First-principles data

DFT-PBEsol run on Cu2ZnSnS4 [#82], Pd_Zn, 1 of 4 replaced (remark: doubtful: the moment doesn't fit the electron count, so bands are partly filled on this k-mesh) finished: total spin moment m_s of the cell = 0.592 μ_B, largest local magnetic moment (spin contribution) = 0.145 μ_B
r2SCAN+rVV10 run on V5MnRu4 [#123] finished: mean density of states in a window of roughly ±0.2 eV centred on E_F = 1.263 states/eV per atom
r2SCAN+D3(BJ) run on Sr2SnI6 [#12], atomically thin sheet, 2L finished: calculated electronic band gap = 2.74 eV
CAM-B3LYP run on Sr2Bi2O5 [#14], Sb_Bi, 1 of 8 replaced finished: calculated largest gap near E_F = 6.035 eV, calculated E_gap (HOMO-LUMO) = 6.035 eV
HSE12s run on KBaBi [#194], (11-20) facet, 12.1 Å thick film finished: CBM depth below vacuum = 2.43 eV
DFT-r2SCAN run on CoPd3Ni3 [#44] finished: mean density of states in a window of roughly ±0.4 eV centred on E_F = 0.995 states/eV per atom, spin polarisation near the Fermi level = -74.49 %, largest local magnetic moment (spin contribution) = 2.161 μ_B
DFT-HSE06 run on YbNi4As2 [#136] (remark: doubtful: it includes the strain energy of another functional's geometry) finished: heat of formation = -0.53 eV per atom
rVV10 run on Bi3SbS2Te4 [#6], atomically thin sheet, layer count 1 finished: heat of formation = -0.18 eV per atom
HSE12s run on LiCaBi [#62], (100) facet, 7.7 Å thick film finished: calculated electronic band gap = 0.94 eV
r2SCAN+SOC run on YPdZn [P31m], Hf substituting for Y, 1 in 9 (remark: doubtful: it includes the strain energy of another functional's geometry) finished: energy of substitution = 0.83 eV
PET-OMat-S (machine-learned potential) run on Ba3Pd2Cu2 [#12] finished: Hill-averaged shear modulus G_H = 14.22 GPa, E_VRH = 37.17 GPa, ν_VRH = 0.307, longitudinal acoustic velocity (polycrystalline average) = 2.883 km/s, polycrystalline shear wave velocity = 1.521 km/s, Debye temperature (elastic) = 164.8 K
DFT-HSE06 run on NbVMn2, slab model of the (110) surface, ~10 Å thick, outermost Mn replaced by Re finished: work function Φ = 5.08 eV